Simulation summary

phonons alone in r2SCAN, at 300 K gives Ge3 Nd1 Ni1 (Cmmm) a mean free path of conduction electrons at 300 K with the r2SCAN meta-GGA of 7.8 nm.